Computed values

the reaction CHCN* → CH* + CN* on Co/Si-terminated CoSi2(110)
functional: harmonic transition-state theory on optB88-vdW//rev-vdW-DF2
remark: the same calculation in rev-vdW-DF2 missed its lab check on barriers; the barrier may be too low, as DFT didn't follow the whole path
log10(k_1/s⁻¹), forward step, T = 200 °C: 0.7
log10(k_1/s⁻¹), forward step, T = 300 °C: 2.8
log10(k_1/s⁻¹), forward step, T = 400 °C: 4.3
lg(k_rev/s⁻¹) at 300 °C, site-normalised, unit coverages: 5.2

Al(C2H5)3* ⟶ Al(C2H5)2* + C2H5* on Al/Co-terminated CoAl(110) with a prior C2H5 areal density of 4.4 per nm², periodic surface cell of 0.91 square nanometres
functional: harmonic transition-state theory on optB88-vdW//rev-vdW-DF2
remark: the same calculation in rev-vdW-DF2 missed its lab check on clean surfaces' barriers; an adsorbed state may be short-lived; it may split as it lands; the layer rearranges into a higher form than its reference, and a lower one may exist; getting through the layer probably has a higher barrier; may be too fast, as any rise to the separated fragments isn't counted
log10(k_1/s⁻¹), forward step, T = 200 °C: 3.3
log10(k_1/s⁻¹), forward step, T = 300 °C: 4.5
log10(k_1/s⁻¹), forward step, T = 400 °C: 5.3

the reaction AlH3(N(CH3)3)* → AlH2(N(CH3)3)* + H* on Ru(0001) precovered with 9.8 O per nm², 1.02 nm² cell
functional: harmonic transition-state theory on RPBE//rev-vdW-DF2
remark: it may split as it lands; the layer rearranges into a higher form than its reference, and a lower one may exist; may be too fast, as any rise to the separated fragments isn't counted
log10(k_1/s⁻¹), forward step, T = 200 °C: 7.4
log10(k_1/s⁻¹), forward step, T = 300 °C: 8.3
log10(k_1/s⁻¹), forward step, T = 400 °C: 9.0

reaction MoHCp(CO)3* → MoH(CO)3* + (Cp)* on Mo(110) precovered with 11.4 O per nm², periodic surface cell of 1.75 square nanometres
functional: harmonic transition-state theory on RPBE//rev-vdW-DF2
remark: a bond is so stretched that an adsorbate may be little more than its pieces; it may split as it lands; the layer has a lower arrangement that the search missed; the barrier may be far too high, as the path may not begin at the reactant's lowest pose; the layer rearranges into a higher form than its reference, and a lower one may exist; DFT didn't follow the whole path; may be too fast, as any rise to the separated fragments isn't counted
log10(k_1/s⁻¹), forward step, T = 200 °C: -35.8
log10(k_1/s⁻¹), forward step, T = 300 °C: -27.2
log10(k_1/s⁻¹), forward step, T = 400 °C: -21.2

the reaction Ru(C6H6)(chd)* → Ru(chd)* + C6H6* on Al-terminated RuAl(100) precovered with 22.3 Ru per nm², 1.61 nm² cell, chd: 1,3-cyclohexadiene
functional: harmonic transition-state theory on optB88-vdW//rev-vdW-DF2
remark: the same calculation in rev-vdW-DF2 missed its lab check on clean surfaces' barriers; the surface itself rearranges; an adsorbate's ring lies on the surface, and has nearly left its metal; it may split as it lands; the saddle has no imaginary mode on a rigid slab; the program warned about an electronic state; the search may have missed a lower arrangement of the layer; an earlier saddle may be higher; may be too fast, as any rise to the separated fragments isn't counted
log10(k_1/s⁻¹), forward step, T = 200 °C: 11.6
log10(k_1/s⁻¹), forward step, T = 300 °C: 11.8
log10(k_1/s⁻¹), forward step, T = 400 °C: 11.9

reaction Al(C2H5)2(hfac)* → Al(C2H5)(hfac)* + C2H5* on Al/Cu-terminated η2-CuAl(001) (axes b < c < a), hfac: hexafluoroacetylacetonate
functional: harmonic transition-state theory on RPBE//rev-vdW-DF2
log10(k_1/s⁻¹), forward step, T = 200 °C: 4.6
log10(k_1/s⁻¹), forward step, T = 300 °C: 6.0
log10(k_1/s⁻¹), forward step, T = 400 °C: 6.9
lg(k_rev/s⁻¹) at 300 °C, site-normalised, unit coverages: -2.1
log10 of the reactive sticking coefficient at 300 °C: -8.5

SiH3SiH2* → SiH3* + SiH2* on Cl-precovered, Si-terminated Mo3Si(110) (4.4 Cl/nm²), periodic surface cell of 1.35 square nanometres
functional: harmonic transition-state theory on rev-vdW-DF2
remark: this method missed its lab check on clean surfaces' barriers; the layer rearranges into a higher form than its reference, and a lower one may exist; an adsorbate has partly split; an adsorbed state may be short-lived
log10(k_1/s⁻¹), forward step, T = 200 °C: 9.4
log10(k_1/s⁻¹), forward step, T = 300 °C: 10.0
log10(k_1/s⁻¹), forward step, T = 400 °C: 10.5

reaction AlCpCl* → AlCl* + (Cp)* on Al-terminated D023-ZrAl3(110)
functional: harmonic transition-state theory on r2SCAN+rVV10//rev-vdW-DF2
remark: the same calculation in rev-vdW-DF2 missed its lab check on barriers
log10(k_1/s⁻¹), forward step, T = 200 °C: 8.9
log10(k_1/s⁻¹), forward step, T = 300 °C: 9.5
log10(k_1/s⁻¹), forward step, T = 400 °C: 9.9
lg(k_rev/s⁻¹) at 300 °C, site-normalised, unit coverages: 10.7

reaction chd* → cyclo[CH2CHCHCHCHCH]* + H* on Rh(111) precovered with 1.9 (MeCp) per nm², 1.57 nm² cell, chd: 1,3-cyclohexadiene
functional: harmonic transition-state theory on optB88-vdW//rev-vdW-DF2
remark: the same calculation in rev-vdW-DF2 missed its lab check on clean surfaces' barriers; the saddle is mainly another motion than the bond's breaking; may be too fast, as any rise to the separated fragments isn't counted
log10(k_1/s⁻¹), forward step, T = 200 °C: 8.8
log10(k_1/s⁻¹), forward step, T = 300 °C: 9.6
log10(k_1/s⁻¹), forward step, T = 400 °C: 10.1

elementary step AlCl3* → AlCl2* + Cl* on NiAl(110) (Al/Ni termination) precovered with 3.7 cyclopentadienyl (Cp) per nm², periodic surface cell of 1.64 square nanometres
functional: harmonic transition-state theory on rev-vdW-DF2
remark: this method missed its lab check on clean surfaces' barriers; an adsorbed state may be short-lived; the saddle has no imaginary mode on a rigid slab; may be too fast, as any rise to the separated fragments isn't counted
log10(k_1/s⁻¹), forward step, T = 200 °C: -0.6
log10(k_1/s⁻¹), forward step, T = 300 °C: 1.6
log10(k_1/s⁻¹), forward step, T = 400 °C: 3.1

Hf(NH3)Cl4(a) → HfCl4(a) + NH3(a), HfN(100), Hf/N termination
functional: harmonic transition-state theory on optB88-vdW//rev-vdW-DF2
remark: the same calculation in rev-vdW-DF2 missed its lab check on barriers; no saddle was found on the path
log10(k_1/s⁻¹), forward step, T = 200 °C: 4.0
log10(k_1/s⁻¹), forward step, T = 300 °C: 6.3
log10(k_1/s⁻¹), forward step, T = 400 °C: 7.9
lg(k_rev/s⁻¹) at 300 °C, site-normalised, unit coverages: 6.9

reaction Ir(C2H4)2(acac)* → Ir(CH3C(O)CC(CH3)O)(C2H4)2* + H* on Ir(211) precovered with 2.2 B per nm², 1.82 nm² cell, acac: acetylacetonate
functional: harmonic transition-state theory on rev-vdW-DF2
remark: this method missed its lab check on clean surfaces' barriers; it may split as it lands; may be too fast, as any rise to the separated fragments isn't counted
log10(k_1/s⁻¹), forward step, T = 200 °C: 9.2
log10(k_1/s⁻¹), forward step, T = 300 °C: 9.8
log10(k_1/s⁻¹), forward step, T = 400 °C: 10.3

dissociation of adsorbed cyclo[C(CH3)(SiH3)CHCHCHCH] into adsorbed MeCp and adsorbed SiH3 on Si-terminated ZrSi2(021), with axes c < a < b
functional: harmonic transition-state theory on r2SCAN+rVV10//rev-vdW-DF2
remark: the same calculation in rev-vdW-DF2 missed its lab check on barriers
log10(k_1/s⁻¹), forward step, T = 200 °C: 6.9
log10(k_1/s⁻¹), forward step, T = 300 °C: 8.0
log10(k_1/s⁻¹), forward step, T = 400 °C: 8.8
lg(k_rev/s⁻¹) at 300 °C, site-normalised, unit coverages: -3.4
log10 of the reactive sticking coefficient at 300 °C: 0.0

reaction ScI3* + SiCl3* → ScI2* + SiCl3I* on Sc/Si-terminated ScSi(010) (axes c < a < b)
functional: harmonic transition-state theory on r2SCAN+rVV10//rev-vdW-DF2
remark: the same calculation in rev-vdW-DF2 missed its lab check on barriers; close to its periodic image, so may depend on the cell's size; only an estimate, as no saddle converged; a reactant or product has no intact minimum; further bonds break past the saddle
log10 of the forward rate constant in s⁻¹ at 200 °C, per site at unit coverages: 4.6
log10 of the forward rate constant in s⁻¹ at 300 °C, per site at unit coverages: 6.0
log10 of the forward rate constant in s⁻¹ at 400 °C, per site at unit coverages: 6.9

reaction SiH4* → SiH3* + H* on Si-terminated MnP-type RhSi(011) (axes b < a < c) precovered with 4.4 CH2CHCH2 per nm², periodic surface cell of 1.58 square nanometres
functional: harmonic transition-state theory on r2SCAN+rVV10//rev-vdW-DF2
remark: the same calculation in rev-vdW-DF2 missed its lab check on clean surfaces' barriers; the saddle has no imaginary mode on a rigid slab; the saddle is mainly another motion than the bond's breaking
log10(k_1/s⁻¹), forward step, T = 200 °C: 2.7
log10(k_1/s⁻¹), forward step, T = 300 °C: 4.0
log10(k_1/s⁻¹), forward step, T = 400 °C: 5.0
lg(k_rev/s⁻¹) at 300 °C, site-normalised, unit coverages: -4.3
log10(reaction probability per collision from the gas) at 300 °C, site blocking by the layer ignored: -8.0

Ni(CH2CHCH)* dissociation to Ni* + CH2CHCH* over Al-terminated Ni2Al3(10-11)
functional: harmonic transition-state theory on RPBE//rev-vdW-DF2
log10(k_1/s⁻¹), forward step, T = 200 °C: 7.2
log10(k_1/s⁻¹), forward step, T = 300 °C: 8.2
log10(k_1/s⁻¹), forward step, T = 400 °C: 8.9
lg(k_rev/s⁻¹) at 300 °C, site-normalised, unit coverages: 9.6